When β-HfB2O5 is calculated with GW (G0W0@r2SCAN), the calculated smallest valence-to-conduction band separation at the same k-point is 7.31 eV, the Z(VBM) is 0.80, the QP renormalization factor Z_CBM is 0.83, the calculated electronic band gap E_g with SOC included is 7.18 eV and the calculated spin-orbit-corrected direct band-gap energy is 7.30 eV.